## fluorinated m-HfO2(-111) with 18.3 F/nm², reaction Hf* + 4 F* + CH3CN(g) → Hf vacancy + HfF4(CH3CN)(g) at a top Hf atom (originally bonded to 6 F; already out on the surface, 6.3 Å from its lattice site), in a rebuilt form of the surface, 1.31 nm² cell
r2SCAN+rVV10 results
remark: not checked against measurements; the surface has many rebuilt forms, and lower ones may exist; the surface is metastable, as it has a lower form
overall reaction energy per atom removed: 1.74 eV